Computed values

Formula  Case  Functional  Remark  Initial-state part of the F 1s shift (relative to F bonded to Xe in gaseous XeF2) [eV]
hydroxylated hexagonal La2O3(0001), with 10.0 OH per nm²  F atom (bonded to La of the surface; accepting 3 H bonds from O) of reacted XeF2 (split into Xe (with no bond to the surface) and 2 × F (on La)), coverage 0.83 per nm²  r2SCAN ΔSCF on r2SCAN+rVV10 geometries  not checked against measurements; one of several forms of this termination; the surface is metastable, as it has a lower form; other products may be lower  -3.79